DFT results

formula, case, functional, remark, result
bare (111) slab of bixbyite-phase In2O3, "surface In atom (bonded to 4 O, and to F of the adsorbate; 0.8 Å below the adsorbate-free surface's top heavy atom; one of 2 alike) beside reacted NF3 (split into NO (with O from the slab, on O) and 3 × F (on In)), adsorbed at a surface density of 0.56 × 10¹⁴ per cm²", PBEsol ΔSCF on r2SCAN+rVV10 geometries, "its lab check passed, but had no case like this; other products may be lower", indium 3d5/2 core-electron binding energy shift (ΔCEBE) from the same level in the substrate 0.36 eV
pristine In0.5Ga0.5As (110) facet, "surface In atom (bonded to 2 As, and to F and Cl of the adsorbate; 0.7 Å below the adsorbate-free surface's top heavy atom) beside reacted ClF3 (split into Cl (on As and In), F (on Ga), F (on In) and F (on Ga and In)), adsorbed at a surface density of 0.69 × 10¹⁴ per cm²", r2SCAN ΔSCF on r2SCAN+rVV10 geometries, "its lab check passed, but had no case like this; the alloy is an ordered stand-in; other products may be lower", "indium 3d5/2 core-electron binding energy shift (ΔCEBE) from the same level in the substrate 0.61 eV; In 3d5/2 XPS shift due to initial-state effects, measured from the substrate's own peak 0.24 eV; In 3d5/2 core-level shift from the substrate line (final-state part only) 0.37 eV"
pristine GaN (10-10) facet, "In atom (bonded to 3 C, and to N of the surface) of intact adsorbed InMe3, adsorbed at a surface density of 1.01 × 10¹⁴ per cm²", r2SCAN ΔSCF on r2SCAN+rVV10 geometries, "not checked against measurements; at best metastable, as a reacted form is lower", "In 3d5/2 core-level shift vs. In bonded to 3 C in gas-phase TMIn -1.84 eV; initial-state In 3d5/2 CLS referenced to In bonded to 3 C in InMe3 vapor -0.18 eV; ΔEFS, final-state In 3d5/2 shift relative to In with 3 C neighbours in free In(CH3)3 -1.66 eV"
"SiO2(101) (α-cristobalite, OSiMe3: 2.4 nm⁻², OH: 2.4 nm⁻²)", "In atom (bonded to 3 Cl, and to O of the surface) of intact adsorbed InCl3, adsorbed at a surface density of 0.61 × 10¹⁴ per cm²", r2SCAN ΔSCF on r2SCAN+rVV10 geometries, not checked against measurements; one of several forms of this termination, "EB(In 3d5/2) − EB(In 3d5/2 of In bonded to 3 Cl in gas-phase InCl3) -2.19 eV; In 3d5/2 CLS in the initial-state approximation, relative to In bonded to 3 Cl in an isolated InCl3 molecule -1.26 eV; In 3d5/2 BE shift due to final-state effects, referenced to In with 3 bonded Cl neighbors in InCl3 vapor -0.93 eV"
bare Ir(111) slab, "In atom (bonded to 3 Cl, and to Ir of the surface) of intact adsorbed InCl3, adsorbed at a surface density of 0.98 × 10¹⁴ per cm²", r2SCAN ΔSCF on r2SCAN+rVV10 geometries, "not checked against measurements; at best metastable, as a reacted form is lower", "shift in In 3d5/2 core ionisation energy (binding energy plus adsorbate-free surface work function) relative to indium attached to 3 Cl in InCl3 gas -3.65 eV; initial-state In 3d5/2 binding energy shift (vs. In bound to 3 Cl in gaseous InCl3, work function of the adsorbate-free surface added) -0.90 eV; final-state (FS) term of the In 3d5/2 CLS (ref. In bound to 3 Cl in InCl3 gas, adsorbate-free surface WF added) -2.75 eV"